{"formula": "calcium cadmium selenide CaCdSe2", "sg": "#156", "xc": "r²SCAN", "mass density [g/cm3]": 4.60, "atomisation energy per atom [eV per atom]": 3.49}
{"formula": "LaMg2MnGaP4", "sg": "#8", "xc": "r²SCAN+rVV10", "mass density [g/cm3]": 3.62, "E_hull (compound itself excluded from the hull) [meV per atom]": 105, "atomisation energy per atom [eV per atom]": 4.00}
{"formula": "barium copper zirconium nitride Ba2CuZrN3", "sg": "#123", "xc": "r²SCAN", "mass density [g/cm3]": 5.83, "E_hull (compound itself excluded from the hull) [meV per atom]": 55, "atomisation energy per atom [eV per atom]": 5.03, "density of states at the Fermi level [per eV per atom]": 0.12}
{"formula": "iron fluoride Fe9F31", "sg": "#1", "xc": "r²SCAN+U", "mass density [g/cm3]": 3.43, "E_hull (compound itself excluded from the hull) [meV per atom]": 42}
{"formula": "Cu3Mg4Fe3Sb2O15", "sg": "#189", "xc": "r²SCAN+U", "mass density [g/cm3]": 4.97, "E_hull (compound itself excluded from the hull) [meV per atom]": 24}
{"formula": "magnesium scandium sulfide MgSc2S4", "sg": "#12", "xc": "r²SCAN", "mass density [g/cm3]": 2.99, "E_hull (compound itself excluded from the hull) [meV per atom]": 69, "atomisation energy per atom [eV per atom]": 5.08}
{"formula": "Cu2CoGeS4", "sg": "#121", "measured": "density = 4.3747 g/cm³ (tetragonal, from X-ray lattice parameters)", "xc": "r²SCAN", "mass density [g/cm3]": 4.43, "E_hull (compound itself excluded from the hull) [meV per atom]": -6, "atomisation energy per atom [eV per atom]": 3.98}
{"formula": "Nb2Fe3Sn", "sg": "P63/mmc", "xc": "r²SCAN", "mass density [g/cm3]": 8.59, "E_hull (compound itself excluded from the hull) [meV per atom]": 58, "atomisation energy per atom [eV per atom]": 5.07, "density of states at the Fermi level [per eV per atom]": 0.65}
{"formula": "Zr3P6O17F8", "sg": "#11", "xc": "r²SCAN+rVV10", "mass density [g/cm3]": 3.20, "E_hull (compound itself excluded from the hull) [meV per atom]": 5, "atomisation energy per atom [eV per atom]": 5.78}
{"formula": "AgTiNbO5", "sg": "P-1", "xc": "r²SCAN", "mass density [g/cm3]": 5.11, "E_hull (compound itself excluded from the hull) [meV per atom]": 41, "atomisation energy per atom [eV per atom]": 6.04}
{"formula": "niobium manganese silicide Nb2Mn2Si", "sg": "#12", "xc": "r²SCAN", "mass density [g/cm3]": 7.47, "E_hull (compound itself excluded from the hull) [meV per atom]": 44, "atomisation energy per atom [eV per atom]": 5.15, "density of states at the Fermi level [per eV per atom]": 0.64}
{"formula": "CoWO3(SeO4)", "sg": "#59", "xc": "r²SCAN+U+rVV10", "mass density [g/cm3]": 5.60, "E_hull (compound itself excluded from the hull) [meV per atom]": 49}
{"formula": "copper antimonide CuSb2", "sg": "#58", "xc": "r²SCAN+rVV10", "mass density [g/cm3]": 7.47, "atomisation energy per atom [eV per atom]": 3.16, "density of states at the Fermi level [per eV per atom]": 0.416}
{"formula": "Zr2Fe3Al", "sg": "P63/mmc", "xc": "GGA-PBEsol", "mass density [g/cm3]": 7.27, "E_hull (compound itself excluded from the hull) [meV per atom]": -41, "density of states at the Fermi level [per eV per atom]": 0.66}
{"formula": "barium indium fluoride Ba2InF7", "sg": "#19", "xc": "r²SCAN", "mass density [g/cm3]": 5.40, "E_hull (compound itself excluded from the hull) [meV per atom]": 7, "atomisation energy per atom [eV per atom]": 4.95}
{"formula": "lithium magnesium iron oxide Li2MgFeO4", "sg": "#13", "xc": "r²SCAN+U", "mass density [g/cm3]": 3.74, "E_hull (compound itself excluded from the hull) [meV per atom]": 18}
{"formula": "Mn2Ga intermetallic", "sg": "#139", "xc": "r²SCAN", "mass density [g/cm3]": 6.85, "atomisation energy per atom [eV per atom]": 3.24, "density of states at the Fermi level [per eV per atom]": 0.82}
{"formula": "Mg4Si2O7(OH)2", "sg": "#44", "xc": "r²SCAN+rVV10", "mass density [g/cm3]": 2.16, "E_hull (compound itself excluded from the hull) [meV per atom]": 95, "atomisation energy per atom [eV per atom]": 5.46}
{"formula": "hafnium vanadium oxide HfV2O5", "sg": "#14", "xc": "r²SCAN+U", "mass density [g/cm3]": 6.80, "E_hull (compound itself excluded from the hull) [meV per atom]": 28}
{"formula": "ThTe2I2", "sg": "P-1", "xc": "r²SCAN+rVV10", "mass density [g/cm3]": 6.05, "E_hull (compound itself excluded from the hull) [meV per atom]": -5, "atomisation energy per atom [eV per atom]": 4.01}
{"formula": "Zr2GeO2", "sg": "#2", "xc": "r²SCAN", "mass density [g/cm3]": 6.39, "E_hull (compound itself excluded from the hull) [meV per atom]": 62, "atomisation energy per atom [eV per atom]": 6.72, "density of states at the Fermi level [per eV per atom]": 0.15}
{"formula": "rhodium oxide Rh4O3", "sg": "#150", "xc": "r²SCAN", "mass density [g/cm3]": 9.44, "E_hull (compound itself excluded from the hull) [meV per atom]": 104, "atomisation energy per atom [eV per atom]": 4.86, "density of states at the Fermi level [per eV per atom]": 0.44}
{"formula": "BaSbTe3", "sg": "#11", "xc": "r²SCAN", "mass density [g/cm3]": 5.77, "atomisation energy per atom [eV per atom]": 3.17, "density of states at the Fermi level [per eV per atom]": 0.187}
{"formula": "iron lead antimonide FePb2Sb", "sg": "#11", "xc": "r²SCAN+rVV10", "mass density [g/cm3]": 9.33, "E_hull (compound itself excluded from the hull) [meV per atom]": 220, "atomisation energy per atom [eV per atom]": 3.29, "density of states at the Fermi level [per eV per atom]": 0.45}
{"formula": "NbNF2", "sg": "#164", "xc": "r²SCAN+rVV10", "mass density [g/cm3]": 5.18, "E_hull (compound itself excluded from the hull) [meV per atom]": 213, "atomisation energy per atom [eV per atom]": 5.59}
{"formula": "bismuth cobalt oxide Bi2Co2O5", "sg": "#7", "xc": "r²SCAN+U+rVV10", "mass density [g/cm3]": 7.80, "E_hull (compound itself excluded from the hull) [meV per atom]": 80}
{"formula": "Pu5AgHg2", "sg": "Pn-3m", "xc": "r²SCAN", "mass density [g/cm3]": 14.43, "E_hull (compound itself excluded from the hull) [meV per atom]": 112, "atomisation energy per atom [eV per atom]": 2.61, "density of states at the Fermi level [per eV per atom]": 1.53}
{"formula": "SrB2O3(OH)2", "sg": "#4", "xc": "optB86b-vdW", "mass density [g/cm3]": 3.62, "E_hull (compound itself excluded from the hull) [meV per atom]": 47}
{"formula": "CuNiCoSnS4", "sg": "#129", "xc": "r²SCAN+rVV10", "mass density [g/cm3]": 4.79, "E_hull (compound itself excluded from the hull) [meV per atom]": 215, "atomisation energy per atom [eV per atom]": 4.02, "density of states at the Fermi level [per eV per atom]": 0.22}
{"formula": "manganese gold oxide Mn2Au2O5", "sg": "#166", "xc": "r²SCAN+U", "mass density [g/cm3]": 8.47, "E_hull (compound itself excluded from the hull) [meV per atom]": 312, "density of states at the Fermi level [per eV per atom]": 0.28}
{"formula": "BNO4", "sg": "P21", "xc": "r²SCAN+rVV10", "mass density [g/cm3]": 2.11, "E_hull (compound itself excluded from the hull) [meV per atom]": 55, "atomisation energy per atom [eV per atom]": 4.89}
{"formula": "copper carbide CuC", "sg": "#64", "measured": "CuC (face-centered tetragonal, CaC2-like): density = 4.62 g/cm³ (pycnometry)", "xc": "r²SCAN+rVV10", "mass density [g/cm3]": 4.77, "E_hull (compound itself excluded from the hull) [meV per atom]": 822, "atomisation energy per atom [eV per atom]": 5.10, "density of states at the Fermi level [per eV per atom]": 0.02}